Compound, Space group, System, Functional, Remark, Cell spin magnetic moment [μ_B], Largest single-site spin moment (m_max) [μ_B]
KLaSiSe4, "P21, monoclinic", "neutral vacant lanthanum site (Va_La), 28-atom supercell", optB88-vdW, doubtful, 0.224, 0.033